Simulation summary

With r²SCAN+rVV10 with HSE06 band edges, we obtain for a MoSSe/PtS2 van der Waals heterostructure a conduction band offset of MoSSe with respect to PtS2 of 0.561 eV. With r²SCAN+rVV10 with HSE06 band edges, we obtain for a SrFI/arsenene van der Waals heterostructure a conduction band offset of SrFI with respect to arsenene of 1.75 eV.